Computed values

We ran r2SCAN ΔSCF on r2SCAN+rVV10 geometries on a surface Hf atom (bonded to 3 O and 3 F, and to Cl of the adsorbate; 2.7 Å below the adsorbate-free surface's top heavy atom) beside intact adsorbed TaCl5 on non-crystalline HfO$_{2}$ carrying 6.7 fluorine atoms per nm² of surface (adsorbate coverage of 0.84 per nm²) (remark: its lab check passed, but had no case like this; one small patch, and a learned potential made the glass; the surface is metastable, as it has a lower form; its calibration, in a metal, may not carry over; less sure for a transition metal in a compound) and found that its Hf 4f7/2 BE (vs. E$_{vac}$ of the adsorbate-free surface, one-point calibration to experiment) is 22.62 eV.